Calculated properties

## orthorhombic Sc5Sn(130) surface (space group Cmcm, orthorhombic)
r2SCAN results
surface formation energy: 1.23 J/m²

## V3B2 (space group P4/mbm), interstitial P
r2SCAN results
net spin moment change of the simulation cell after inserting one phosphorus atom: 0.00 Bohr magnetons

## CaMgFe2Ti2(PO4)6 (space group R3), (10-14) surface
r²SCAN+U results
remark: may be polar
surface formation energy: 1.43 J/m²

## tetragonal Ti5Mn4Ag (space group P4/mmm, tetragonal)
r2SCAN results
V/N: 14.3 Å³ per atom

## trigonal BiCo2O6 (space group P-31m, trigonal)
r2SCAN results
degree of elongation of the equilibrium particle shape: 1
flatness of the crystal's equilibrium form: 1.52
surface energy weighted by Wulff facet area fractions: 0.874 J/m²
E_f of a 5 nm nanoparticle: -1.023 eV per atom
sphericity of the Wulff shape: 0.91

## orthorhombic magnesium silicon nitride(210) surface (space group Pna21, orthorhombic)
r2SCAN results
surface formation energy: 2.25 J/m²

## TlY(BO3)2 (space group R-3), O vacancy
r²SCAN, against HSE06's band edges results
donor level below the CBM: 1.67 eV
distance of the deepest charge transition level from the closer band edge: 1.67 eV

## triclinic Au2SnF8 (space group P-1, triclinic)
r2SCAN results
crystallographic density D_x: 6.72 g/cm^3
energy above the convex hull of competing phases: 15 meV/atom
cohesive energy per atom: 3.30 eV per atom

## tetragonal GdMnO4 (space group I41/amd, tetragonal)
r2SCAN results
crystallographic density D_x: 5.67 g/cm^3
energy above the convex hull of competing phases: 35 meV/atom
cohesive energy per atom: 5.70 eV per atom

## MnMo7S16 (space group Amm2)
r²SCAN+rVV10 results
heat of formation: -0.90 eV per atom

## rosiaite-type strontium metaantimonate
r2SCAN results
r2SCAN electronic dielectric constant: 3.21

## orthorhombic ZrMoMn(010) surface (space group Cmcm, orthorhombic)
r2SCAN results
work function φ: 3.84 eV

## triclinic Bi14WO24 (space group P1, triclinic)
r2SCAN results
total magnetic moment per atom: 0.00 μB/atom

## rhombohedral CdIn4As4S (space group R3m, rhombohedral), neutral S vacancy
r²SCAN+rVV10 results
change in total cell magnetization due to one vacancy: 0.00 Bohr magnetons

## Na2AgP (space group Cmcm), (100) surface
r²SCAN+rVV10 results
ionization potential (IP): 2.73 eV

## orthorhombic barium tetraborate(101) surface (space group Pnma, orthorhombic)
r2SCAN results
remark: with the H2O split
energy of adsorption of H2O at a metal or metalloid ion site: -1.09 eV
adsorption energy difference (H2O minus NH3) at a metal or metalloid cation site: -0.23 eV